Simulation summary

r²SCAN with half a core hole predicts that an O atom (neighbours Zn at 1.89 Å (which has 4 O), Zn at 1.94 Å (4 O), In at 2.08 Å (5 O)) in amorphous InGaZnO_x (In/Ga/Zn molar ratio 2/1/2) (defect-free, quenched sample 1, 1 eV broadening, energy scale calibrated to ZnO's measured peak) (remark: not checked against measurements; a learned potential made the glass) has a σ_peak (O K-edge absorption, 1st of 2 peaks) of 0.93 Mb and a maximum cross-section σ_max of O K-edge absorption peak 2 of 2 of 1.18 Mb.

r²SCAN+rVV10 predicts that the etch step (*Si)3SiBr + Br2(g) → (*Si)2SiBr2 + *SiBr (Br2 breaking the Si-Si back bond) on Si(111), with one H on each top Si atom (1.15 nm² cell) (remark: not checked against measurements; a ligand bridges two atoms, which the equation doesn't show; other bonds change too) has a ΔE (separated reactants → product) of 1.00 eV.

r²SCAN predicts that a Zn atom (bonded to 4 O; 3.96 Å from the defect) at an O vacancy holding two H (charge +2; as one H on metal and a hydroxyl; the missing O was bonded to 1 In, 1 Ga and 2 Zn; nearest metals Ga at 1.8 Å, In at 2.1 Å, Zn at 2.4 Å, Zn at 2.5 Å and In at 3.5 Å) in amorphous InGaZnO4 quenched at 270 K/ps (remark: not checked against measurements; a learned potential made the glass; without the cell's charged background, about 0.2 eV higher per unit of positive charge; with the core hole its sign may differ) has an initial-state Zn 1s binding energy relative to the average for zinc in the defect-free film of 0.26 eV and an initial-state chemical shift of the Zn 1s XPS binding energy from the same atom's defect-free value of 0.24 eV.

DD-r²SCAN predicts that Al-site Fe in alpha-alumina (R-3c, #167) (in its lowest form at each charge) (remark: the supercell may bias an open shell's anisotropy; not checked against measurements) has a minimum principal component of the elastic dipole tensor, charge state -1, Fermi level at the valence band maximum (positive for expansion) of 5.0 eV, an intermediate principal double-force moment of the defect (elastic dipole, positive = expansive), charge -1, Fermi level at the top of the valence band of 15.0 eV and a largest eigenvalue of the defect force-dipole tensor at charge -1, with the Fermi level at the valence band edge (positive when the defect expands the lattice) of 16.2 eV.

scalar-relativistic PBE0 predicts that a neutral He atom interacting with a second neutral He atom in vacuum (lowest electronic state found, relative to the separate atoms) (remark: the same calculation in r2SCAN missed its lab check on noble gases' repulsion below 80 eV) has a two-body interaction energy at 1.2 Å separation of 1.735 eV, a two-body interaction energy at 1.3 Å separation of 1.143 eV, a two-body interaction energy at 1.4 Å separation of 0.748 eV, a two-body interaction energy at 1.5 Å separation of 0.486 eV, a two-body interaction energy at 1.6 Å separation of 0.313 eV and a two-body interaction energy at 1.8 Å separation of 0.125 eV.

LC-ωPBE-D3(BJ)/SMD//B3LYP-D4 with no outer waters gives the aqueous conversion of [Bi(NH2OH)(H2O)7]³⁺ (dodecahedral, singlet, ligand bound by 1 O on N, protonated at amine N) to [Bi(NH2OH)(H2O)6]³⁺ (pentagonal bipyramidal, singlet, ligand bound by 1 O on N, protonated at amine N) (balanced by liquid water; ligand, in any protonation state: hydroxylamine) (remark: not checked against measurements) a standard free energy change ΔG° at 25 °C of 3.9 kJ/mol.

r²SCAN+rVV10 gives a single Au adatom on TiN(111), with a full layer of NH in the places of the next N (remark: this method missed its lab check on barriers; an idealized termination) a lowest hopping diffusion barrier of 0.020 eV.

r²SCAN+rVV10 gives the reaction Si-O + HBr → Si-Br + H-O of one molecule with one Si-O bond in PSG with a 1:8 P:Si atomic ratio (modeled as Si32P4O74) (at one 1.63 Å bond picked for a low transition state, with the attacked Si bonded to 4 O, and the leaving O to 2 Si at an angle of 127° to the bond) (remark: the glass is a bond-switching model) a ΔZPE of the pre-reaction complex (vs. free molecule + bare glass) of 0.05 eV and a ZPE-corrected minus uncorrected reaction energy (both measured from the free gas and the empty glass) of 0.13 eV.

r²SCAN with semicore states gives an O atom (bonded to 4 In at 2.12 to 2.30 Å) in amorphous InGaZnO_x (In/Ga/Zn molar ratio 3/2/1) (defect-free, quenched sample 2) (remark: such values missed their lab check; a learned potential made the glass) a ¹⁷O quadrupolar coupling constant C_Q of -2.21 MHz.

r²SCAN+rVV10 predicts that a free-standing (100) film of 8 cation layers cut from tetragonal (P42/nmc) ZrO2 (indexed on a 3.6 × 3.6 × 5.2 Å cell, with 3 × (O replaced by 2 F) on each face per 37 Å² cell) (remark: not checked against measurements; it may have no barrier to the lower form; only metastable) has an average bond length of 3-fold coordinated O at the surface with the lower vacuum level of 2.06 Å and a ⟨q_Bader⟩ of O bound to 3 cations at the lower-E_vac surface of -1.30 e.

ωB97X-D3(BJ) gives the gas-phase silylation Rh(acac)(cod) + Si2H6 → Rh(SiH3)(cod) + SiH3OC(CH3)(CHC(CH3)(O)) (acac: acetylacetonate, cod: 1,5-cyclooctadiene) an entropy of reaction at 298 K and 1 bar of 42.5 J/(mol K) and a change in zero-point energy on reaction of 0.0 kJ/mol.

DD-r²SCAN predicts that a vacancy of O next to a vacancy of O in beta-Ga2O3 (C2/m) (on the O site with 3 Ga neighbours at a mean 1.91 Å and the O site with 3 Ga neighbours at a mean 1.87 Å, net spin 0 μB at charge +2 and 1 μB at charge +1) (remark: one charge is never the lowest (negative U)) has a total mass-weighted distortion ΔQ (+2/+1) of 5.05 amu^½ Å and a ΔR_max between charge states +2 and +1 of 0.54 Å.